Computed values

1. TiSeHI (R3m): r2SCAN+D3(BJ) volume 18.5 Å³ per atom
2. Ti$_2$ZnSi (P4/mmm): DFT-PBEsol resistivity at 300 K 17.4 μΩ cm
3. LaRu (P63/mmc): WC (remark: doubtful) density of states within about 0.2 eV of the Fermi level 0.534 states/eV per atom
4. LaGa$_6$AlN$_8$ (P$\bar{4}$2m): WC mean electron mass 0.19 electron masses
5. Mg2Sc6C (Fm-3m), on the lattice of Mg2Sc6O: r2SCAN+rVV10 density of states within about 0.2 eV of the Fermi level 0.995 states/eV per atom
6. CaBi$_2$HfO$_6$ (R3), -3.6% biaxial strain parallel to (0001), zero out-of-plane strain: DFT-r2SCAN calculated band gap 3.56 eV
7. CdZn$_3$SeTe$_3$ (Amm2), +1% biaxial strain parallel to (010), zero out-of-plane strain: DFT-PBEsol (remark: doubtful) mean electronic relative permittivity 8.906, long-wavelength refractive index (mean over directions) 2.984
8. HfScZn$_2$ (Fm$\bar{3}$m), keeping the HfTiZn$_2$ lattice: PET-OMAD-S (machine-learned potential) (remark: without LO-TO splitting) top optical phonon 264 cm⁻¹